compound & space group & case & theory & remark & integrated p spin density inside the atomic PAW sphere [electrons] \\
\hline
baddeleyite-type HfO$_{2}$ & - & H interstitial, charge 0, spin 1/2, about C1 symmetry, nucleus: O with 4 Hf at 2.12 to 2.25 Å and 1 H at 2.20 Å, 2.2 Å from the atom with the most spin & HSE06 & this charge is never the stable one & 0.037 \\
α-quartz SiO2 & P3221 & C on O's site next to Mg on Si's site, charge -1, spin 1/2, about C1 symmetry, nucleus: O with 2 Si at 1.59 to 1.63 Å, 2.87 Å from the atom with the most spin & HSE06 & - & 0.010 \\
α-Al$_{2}$O$_{3}$ & R$\bar{3}$c, #167 & P on the Al site, charge +1, spin 1/2, about C3 symmetry, nucleus: O with 3 Al at 1.81 to 1.94 Å, 2.23 Å from the atom with the most spin, mean of 3 alike & HSE06 & this charge is never the stable one & 0.081 \\
monoclinic ordered Hf$_{0.5}$Zr$_{0.5}$O$_{2}$ & Pc, #7 & O vacancy, polar orthorhombic phase, Hf and Zr in alternate (001) planes, charge -1, spin 1/2, on the O site with 2 Hf and 2 Zr at a mean 2.19 Å, about C1 symmetry, nucleus: O with 2 Hf at 2.04 to 2.12 Å and 1 Zr at 2.15 Å, 4.39 Å from the atom with the most spin & HSE06 & - & 0.008 \\